{"compound": "bare (100) face of MgO", "system": "surface Mg atom (bonded to 5 O, and to Al of the adsorbate; 0.1 Å below the adsorbate-free surface's top heavy atom; one of 2 alike) beside the adsorbed product of the step AlMe3 → AlMe2* + Me*, adsorbed at an areal density of 0.71/nm²", "method": "r²SCAN ΔSCF on r²SCAN+rVV10 geometries", "remark": "its lab check passed, but had no case like this; the product may have lower forms", "Mg 2p3/2 core-level shift with respect to the substrate line [eV]": 0.45, "initial-state component of the Mg 2p3/2 binding energy shift with respect to the substrate line [eV]": 0.43, "ΔBE_final(Mg 2p3/2) vs. substrate peak [eV]": 0.02}